At the HISS level, phosphorus on the nitrogen site (P_N) in Ca3ZnN (Pm-3m) (on 1 of 8 sublattice sites) shows a density of states within about 0.4 eV of the Fermi level of 0.406 states/eV per atom.

At the r2SCAN+SOC level, lithium on the magnesium site (Li_Mg) in MgYSn2 (P4/mmm) (on 1 of 8 sublattice sites) shows a density of states within about 0.4 eV of the Fermi level of 0.447 states/eV per atom.

At the GGA-PBEsol level, Cu2InSeS2 (Cc) shows a density of states within about 0.4 eV of the Fermi level of 0.451 states/eV per atom, a shear modulus (Hill average) of 22.54 GPa, a Young's modulus (Hill average) of 61.65 GPa, a Poisson's ratio (Hill average) of 0.368, a longitudinal speed of sound in a polycrystal of 4.533 km/s and a transverse speed of sound in a polycrystal of 2.074 km/s.

According to rVV10, NiV2Se6 (C2/m) has a density of states within about 0.4 eV of the Fermi level of 0.395 states/eV per atom.

According to HSE06, the neutral silicon vacancy (V_Si) in Y2Cr2CSi2 (C2/m) (28-atom simulation cell) has a density of states within about 0.4 eV of the Fermi level of 0.361 states/eV per atom.

At the GGA-PBEsol level, YTiGe (I4/mmm) shows a density of states within about 0.4 eV of the Fermi level of 1.071 states/eV per atom, a spin polarisation near the Fermi level of -5.49 % and a largest spin moment on one atom of 0.706 μB.

At the GGA-PBEsol level, zirconium on the gold site (Zr_Au) in A15 Ti3Au (x_Zr = 25%) shows a density of states within about 0.4 eV of the Fermi level of 1.268 states/eV per atom.

According to r2SCAN+rVV10, a neutral Rh-on-Mn antisite in MnRh5Cu2 (I4/mmm) (32-atom cell) has a density of states within about 0.4 eV of the Fermi level of 1.060 states/eV per atom, a spin polarisation near the Fermi level of 21.48 %, a net spin moment of the cell of 7.481 μB and a largest spin moment on one atom of 3.653 μB.

At the GGA-PBEsol level, the neutral silicon vacancy (V_Si) in Y2PtSi (Amm2) (24-atom simulation cell) shows a density of states within about 0.4 eV of the Fermi level of 0.620 states/eV per atom.

According to LDA, sulfur on the arsenic site (S_As) in B8 AlAs (x_S = 16.7%) has a density of states within about 0.4 eV of the Fermi level of 0.169 states/eV per atom.

At the r2SCAN+SOC level, boron on the carbon site (B_C) (next to 4 Si) in Ge3Si11C2 (P1) (on 1 of 4 sublattice sites) shows a density of states within about 0.4 eV of the Fermi level of 0.092 states/eV per atom.

At the r²SCAN level, lead on the indium site (Pb_In) (next to 6 Pd) in Y2PtPd3In2 (P3m1) (on 1 of 8 sublattice sites) shows a density of states within about 0.4 eV of the Fermi level of 0.524 states/eV per atom.

At the HSE12s level, CaRu2Ga3 (Cmcm) shows a density of states within about 0.4 eV of the Fermi level of 0.392 states/eV per atom.

At the r²SCAN level, germanium on the titanium site (Ge_Ti) in cubic Laves phase TiCo2 (x_Ge = 12.5%) shows a density of states within about 0.4 eV of the Fermi level of 1.002 states/eV per atom, a spin polarisation near the Fermi level of -35.06 %, a net spin moment of the cell of 17.08 μB and a largest spin moment on one atom of 1.548 μB.

According to GGA-PBEsol, zirconium on the strontium site (Zr_Sr) in SrY3Zn4 (P4/mmm) (on 1 of 4 sublattice sites) has a density of states within about 0.4 eV of the Fermi level of 0.823 states/eV per atom.

At the WC level, cubic Laves phase ZrMo2 shows a density of states within about 0.4 eV of the Fermi level of 0.645 states/eV per atom.

According to TPSS, Sc8TaSbS4 (Amm2) has a density of states within about 0.4 eV of the Fermi level of 0.750 states/eV per atom.

According to GGA-PBEsol, a neutral N interstitial in Sr2Mg2SiGe (P4mm) (24-atom cell) has a density of states within about 0.4 eV of the Fermi level of 0.251 states/eV per atom.

At the HSE06 level, zinc on the indium site (Zn_In) in HfPdIn2 (P4/mmm) (on 1 of 16 sublattice sites) shows a density of states within about 0.4 eV of the Fermi level of 0.336 states/eV per atom.

According to OFR2, CdPtSi (Pnma) has a density of states within about 0.4 eV of the Fermi level of 0.314 states/eV per atom.

According to r2SCAN+rVV10, manganese on the copper site (Mn_Cu) (next to 6 Co and 6 Cu) in Co3Ag3Cu2 (R3m) (x_Mn = 25%) has a density of states within about 0.4 eV of the Fermi level of 0.554 states/eV per atom, a spin polarisation near the Fermi level of -50.32 %, a net spin moment of the cell of 14.68 μB and a largest spin moment on one atom of 3.576 μB.

According to HSE06, the neutral palladium vacancy (V_Pd) in B2 CaPd (32-atom simulation cell) has a density of states within about 0.4 eV of the Fermi level of 0.326 states/eV per atom.

According to HSE06, a neutral Al-on-Pt antisite in SrPtCuAl5 (Imm2) (32-atom cell) has a density of states within about 0.4 eV of the Fermi level of 0.231 states/eV per atom.

According to r2SCAN+rVV10, 4Hb-TaSe2 has a density of states within about 0.4 eV of the Fermi level of 0.531 states/eV per atom.

At the GGA-PBEsol level, rhenium on the scandium site (Re_Sc) in B1 ScSe (x_Re = 6.25%) shows a density of states within about 0.4 eV of the Fermi level of 0.558 states/eV per atom.

According to r²SCAN, Ti5Ge2Bi (Fmmm) has a density of states within about 0.4 eV of the Fermi level of 0.966 states/eV per atom.

According to r²SCAN, the neutral copper self-interstitial (Cu_i) in Hf2Cu2Ga (P4/mbm) (30-atom simulation cell) has a density of states within about 0.4 eV of the Fermi level of 0.532 states/eV per atom.

At the HSE03 level, cobalt on the platinum site (Co_Pt) (site 1 of 2) in CrPt3 (I4/mmm) (on 1 of 24 sublattice sites) shows a density of states within about 0.4 eV of the Fermi level of 0.740 states/eV per atom, a spin polarisation near the Fermi level of 2.13 %, a net spin moment of the cell of 3.49 μB and a largest spin moment on one atom of 3.502 μB.

At the r²SCAN level, the neutral cesium vacancy (V_Cs) in Cs2NaNbOF5 (I4mm) (30-atom simulation cell) (remark: doubtful: the average over energy may be far from the value at the Fermi level itself, and can even change the other way) shows a density of states within about 0.4 eV of the Fermi level of 0.289 states/eV per atom.

At the HSE06 level, fluorine on the oxygen site (F_O) (next to 2 Ta) in NaBa3Ta2O9 (P-3m1) (on 1 of 18 sublattice sites) shows a density of states within about 0.4 eV of the Fermi level of 0.369 states/eV per atom.

At the HSE06 level, Si5C (Cmc21) (remark: doubtful: the average over energy may be far from the value at the Fermi level itself, and can even change the other way) shows a density of states within about 0.4 eV of the Fermi level of 0.031 states/eV per atom.

According to r2SCAN+rVV10, the neutral iron vacancy (V_Fe) (site 6 of 6) in MnFe14Ga (Cmmm) (32-atom simulation cell) has a density of states within about 0.4 eV of the Fermi level of 0.730 states/eV per atom, a spin polarisation near the Fermi level of -54.52 %, a net spin moment of the cell of 77.7 μB and a largest spin moment on one atom of 3.449 μB.